DFT results

| Compound | Symmetry | Theory | Density of states within about 0.2 eV of the Fermi energy [states/eV per atom] |
|---|---|---|---|
| MgYCu₄ | F4̄3m | r2SCAN+SOC | 0.418 |